Simulation summary

1. BaSi2 (P6/mmm), -0.5% uniaxial strain along [11-20]: HSE06 lowest zone-center optical phonon frequency (negative if imaginary) -117.5 cm⁻¹